Computed values

We ran r²SCAN+rVV10//rev-vdW-DF2 on atomic carbon adsorbed as a layer on Si/Ti-terminated Ti₅Si₃(0001) (surface cell area 1.44 nm²) (remark: not checked against measurements; run without spin, with rev-vdW-DF2's change with spin added) and found that its mean formation energy per adsorbate (2.1 per nm², against CH4(g) and H2(g)) is -1.35 eV. When a Ga atom (neighbours O at 1.86, 1.92, 1.94, 1.98 and 2.04 Å; nearest metal In at 3.07 Å; 2.44 Å from the defect) at interstitial H (charge +1; as a hydroxyl; nearest metals Ga at 2.4 Å, In at 2.5 Å, Ga at 2.5 Å, In at 2.5 Å and In at 2.6 Å) in amorphous In-Ga oxide (In:Ga = 3:1) is calculated with r²SCAN ΔSCF (remark: not checked against measurements; a learned potential made the glass; the structure isn't a minimum in HSE06; without the cell's charged background, about 0.2 eV higher per unit of positive charge), the core-level Ga 2p binding-energy shift (relative to its element's mean in the defect-free film) is 0.40 eV. When the reaction OH(surface) + 1/2 F2(g) → F(surface) + 1/2 O2(g) + 1/2 H2(g) on Si0.5Ge0.5(100), with OH on each dimer's Si and H on its Ge, on alternate sides of the row, after replacing 2.4 OH per nm² by F (1.23 nm² cell) is calculated with RPBE//r²SCAN+rVV10 (remark: r2SCAN+rVV10 missed its lab check on metals; one random arrangement of the alloy), the mean reaction energy (from zero up to this coverage) is -0.78 eV. When an O atom (bonded to 1 In and 2 Ga at 1.82 to 2.09 Å) in non-crystalline In–Ga–Zn oxide with [In]:[Ga]:[Zn] = 4:2:3 (undefected host, quenched structure no. 5) is calculated with r²SCAN with semicore states (remark: such values missed their lab check; a learned potential made the glass), the quadrupole coupling C_Q of ¹⁷O is 5.74 MHz. We ran PBE0-D3(BJ) on r²SCAN+rVV10 geometries on the reaction Si-N + NH3 → Si-NH2 + H-N of one molecule with one Si-N bond in amorphous Hf2Si2O5N2 (mean over 3 typical bonds) (remark: the same calculation in r2SCAN+rVV10 missed its lab check on reaction energies; a learned potential made the glass; the search is unsure in glasses with a metal; at some sites the attacked bond doesn't fully break) and found that its reaction energy (from the free gas and the empty glass, negative if favourable) is 1.18 eV. We ran hybrid DFT (HSE06) on an O atom (bonded to 2 Si at 1.59 to 1.62 Å with an angle of 128°; 2.4 Å into the amorphous SiO2 from the Si/SiO2 interface at the channel's upper face) in a stack of Al2O3/SiO2 on Si(001) (remark: one small model of the interface) and found that its intrinsic-atomic-orbital (IAO) charge of O (ground state) is -0.92 e. When a P substitutional on Si (P_{Si}) in β-silicon nitride (total magnetization (μB): 1 for q = 0, 0 for q = -1, metastable minimum for q = 0) is calculated with HSE06 + one-dimensional multiphonon theory (remark: one charge is never the lowest (negative U); it has rearranged away from the named sites; the carrier changes its orbital on the way; one vibration describes it poorly; near or past the s-wave limit, so it only shows fast capture; such values missed their lab check badly, and real capture can be far faster), the direct multiphonon capture cross-section at 300 K (electron capture at charge 0) is 6.1e-14 cm², the direct multiphonon capture cross-section at 150 K (electron capture at charge 0) is 8.1e-14 cm², the direct multiphonon capture cross-section at 450 K (electron capture at charge 0) is 5.6e-14 cm², the direct multiphonon capture coefficient at 300 K (electron capture at charge 0) is 8.5e-07 cm³/s and the activation energy of the capture cross-section near 300 K (electron capture at charge 0) is -0.01 eV. We ran r²SCAN+rVV10 on a surface Rh atom (bonded to 9 Rh, and to C and Al of the adsorbate; 0.2 Å above the adsorbate-free surface's top heavy atom) beside intact adsorbed AlMe2Cl on pristine rhodium (111) substrate (1.01 nm⁻² coverage) (remark: partly dissociated, with a bond stretched by over 18%; at best metastable, as a reacted form is lower) and found that its shortest bond length Rh-Rh is 2.65 Å, its longest bond length Rh-Rh is 2.80 Å, its bond length Rh-C (to the adsorbate) is 2.14 Å and its bond length Rh-Al (to the adsorbate) is 2.47 Å. We ran transition-state theory on rev-vdW-DF2//r²SCAN+rVV10 on H2 adsorbed on a full inhibitor layer of aniline (bound by aniline + OH* → C6H6N* + H2O; 4.2 per nm²) on amorphous HfO2 with 6.7 OH per nm² (1.19 nm² cell, gas at 10 Pa) (remark: r2SCAN+rVV10 missed its lab check on layers' densities and losses; one patch of a glass that a learned potential made) and found that its log10 of the equilibrium fractional coverage by the intact molecule, ignoring reactions (250 °C) is -10.1. When the etch reaction NiCl2(s) + H2O(g) → NiCl(OH)(g) + HCl(g) of periodic bulk crystal of NiCl₂ (R-3m) is calculated with ωB97M-V//r²SCAN+rVV10 (remark: only r2SCAN+rVV10 has a lab check's verdict), the overall reaction energy per atom removed is 3.44 eV. We ran transition-state theory on HSE06-D3(BJ)//r²SCAN+rVV10 on the reaction [C2H3O2]* + Ru(tmm)(CO)3 → [C2H3O2]Ru(tmm)(CO)2* + CO (Ru(tmm)(CO)3 = tricarbonyl(trimethylenemethane)ruthenium) at a full inhibitor layer of acetic acid (bound by AcOH + OH* → C2H3O2* + H2O; 5.4 per nm²), less one molecule per cell, on amorphous Al₂O₃ with 7.2×10¹⁴ OH/cm² (in-plane cell area 1.11 nm², pressure of the gas 10 Pa) (remark: not checked against measurements; an unconfirmed saddle; one patch of a glass that a learned potential made; the reference layer relaxed to a lower form; the slab has a lower form; with estimated vibrations) and found that its log10 of the net rate per site in s⁻¹, ignoring competing reactions (150 °C) is -17.8, its log10 of the net rate per site in s⁻¹, ignoring competing reactions (250 °C) is -14.8 and its log10 of the net rate per site in s⁻¹, ignoring competing reactions (350 °C) is -12.6. We ran r²SCAN+rVV10 on ZrO₂:Mg (Pca2₁, 3.12% cation-site substitution, 1.56% of O sites vacant for charge balance) ((111) film, εxx = εyy = 0%, single SQS cell (Zr₃₁MgO₆₃), lowest unconstrained switching pathway found, 32 f.u. switched) and found that its volume per cation site (at the transition state) is 33.84 Å³ and its computed band gap (at the transition state) is 4.4 eV. We ran DFT (r2SCAN) on an O atom (bonded to 1 Ga and 2 Zn; 3.30 Å from the defect) at interstitial H (charge -1; as a hydroxyl; nearest metals Ga at 2.5 Å, In at 2.6 Å, Zn at 2.8 Å, In at 3.0 Å and In at 3.1 Å) in low-density non-crystalline InGaZnO₄ (mass density 5.24 g/cm³) (remark: not checked against measurements; a learned potential made the glass; metals trap two of the electrons, and in HSE06 such forms are almost never as stable as charge +1; without the cell's charged background, about 0.2 eV higher per unit of positive charge; with the core hole its sign may differ) and found that its initial-state O 1s binding-energy shift (relative to its element's mean in the defect-free film) is -0.18 eV and its initial-state O 1s binding-energy shift (relative to the same atom without the defect) is 0.22 eV. We ran PBEsol on r²SCAN+rVV10 geometries on brookite TiO₂(100) (Pbca, free-standing slab, 10 cation layers) (clean slab, indexed to a 9.2 × 5.4 × 5.1 Å bulk cell) (remark: not checked against measurements) and found that its surface energy (mean of both faces) is 1.0 J/m² and its magnitude of the difference between its faces' vacuum levels is 0.02 eV. When the reaction O-[C4H12NSi]* + Zr(NMe2)4 → O-Zr(NMe2)3* + [C4H12NSi]NMe2* (Zr(NMe2)4 = tetrakis(dimethylamido)zirconium) at a full inhibitor layer of bis(dimethylamino)dimethylsilane (bound by SiMe2(NMe2)2 + H* → SiC4H12N* + C2H7N; 2.3 per nm²), less one molecule per cell, on hydroxylated monoclinic ZrO₂ (-111) surface with a bridging OH density of 4.5 nm⁻² (in-plane cell area 1.33 nm², pressure of the gas 10 Pa) is calculated with transition-state theory on optB88-vdW//r²SCAN+rVV10 (remark: not checked against measurements; an unconfirmed saddle; other bonds change too; the product can fall back, so it assumes a further step that takes 1 s; with estimated vibrations), the log10 of the net rate per site in s⁻¹, ignoring competing reactions (150 °C) is -33.4, the log10 of the net rate per site in s⁻¹, ignoring competing reactions (250 °C) is -26.7 and the log10 of the net rate per site in s⁻¹, ignoring competing reactions (350 °C) is -24.0. We ran DFT-PBEsol on the band of the Si-H stretch of SiH bonded to Ge and two Si (one mode per cell) at the reacting site after the step SiH2Cl2(g) → SiHCl2* + H* (at the two atoms of one dimer (bare Si and bare Si)) on clean Si0.75Ge0.25(001)-2×1 (cell area 2.4 nm²) (remark: not checked against measurements; the product may have lower forms) and found that its infrared intensity (per cell, field normal to the surface) is 7.1 km/mol. When the reaction O-MoCl4* + H2O → O-MoCl3(OH)* + HCl (co-reactant's ligand exchange; following O-H* + MoCl5 → O-MoCl4* + HCl; the grafted Mo is bonded to one O of the surface) on OH-terminated α-cristobalite SiO₂(101), 4.9 single SiOH/nm² (1.63 nm² surface cell) is calculated with HSE06-D3(BJ)//r²SCAN+rVV10 with a ωB97M-V cluster correction (remark: not checked against measurements), the adsorption energy before reaction (negative if bound) is -1.01 eV, the reaction energy (from the separated reactants to the separated products) is 0.13 eV, the reaction energy (from the separated reactants to the adsorbed products, before desorption) is -0.29 eV and the desorption energy of the gaseous product is 0.42 eV. We ran DFT-PBEsol on a Mg substitutional on Al (Mg_{Al}) in B2 ruthenium aluminide (remark: not checked against measurements) and found that its isotropic principal value of the elastic dipole (positive if it expands the crystal) is 3.9 eV. When Pca2₁ ZrO₂ with Sc on 9.38% and V on 9.38% of the cation sites (fully relaxed, one Zr₂₆Sc₃V₃O₆₄ special quasirandom structure (SQS), single-domain, x_1 along the long axis and x_3 along P, with P referenced to fluorite) is calculated with DFT (LDA) (remark: not checked against measurements), the piezoelectric constant e31 is -3.17 C/m², the piezoelectric constant e32 is -2.53 C/m², the piezoelectric constant e15 is -0.30 C/m² and the piezoelectric constant e24 is 0.66 C/m². We ran hybrid DFT (HSE06) on P42/nmc Hf₀.₅Zr₀.₅O₂ containing 3.12 cation% Si and non-compensating O vacancies on 3.12% of the O sublattice (zero stress, one Zr₁₆Hf₁₅SiO₆₂ special quasirandom structure (SQS)) (remark: not checked against measurements; the tetragonal cell is distorted, and is tetragonal only on average) and found that its computed band gap (counting any defect levels) is 1.6 eV. We ran DFT-PBEsol on O interstitial at the asymmetric 64° (8 -9 1 12)/(3 2 -5 -18) grain boundary in hcp Ru (ML-potential energy ranking 2 of 159 (1 = lowest energy), solute loading 0.8 atoms per nm²) (remark: not checked against measurements) and found that its segregation energy from its most stable site in bulk Ru (negative if bound) is -2.58 eV. We ran ωB97M(2) with measured sublimation enthalpies and rev-vdW-DF2's formation energy of the solid on the reaction Ru(chd)(CO)3(g) + 6 AlH3(N(CH3)3)(g) → RuAl6(s) + C6H6(g) + 6 N(CH3)3(g) + 3 CO(g) + 10 H2(g) (chd: 1,3-cyclohexadiene) (remark: the same calculation in ωB97M-V missed its lab check) and found that its reaction enthalpy at 298 K is 0.84 eV. When a Ga atom (bonded to 4 O; 2.24 Å from the defect) at interstitial H (charge -1; as H on metal; nearest metals Zn at 1.7 Å, In at 2.1 Å, Ga at 2.2 Å, In at 3.2 Å and In at 3.7 Å) in non-crystalline In–Ga–Zn oxide with [In]:[Ga]:[Zn] = 4:1:1 is calculated with HSE06 on r²SCAN geometries (remark: such values missed their lab check; a learned potential made the glass; usually not the lowest form at this charge; includes a lasting rearrangement of the glass), the quadrupole coupling C_Q of ⁷¹Ga is -19.2 MHz. We ran r²SCAN+rVV10//rev-vdW-DF2 on Si₂H₆(ads) → SiH₃SiH₂(ads) + H(ads) on CoSi₂(111) (Si termination, Si precoverage 16.1 nm⁻²) (surface cell area 1.12 nm²) (remark: not checked against measurements) and found that its reaction energy (each species adsorbed separately) is -1.17 eV.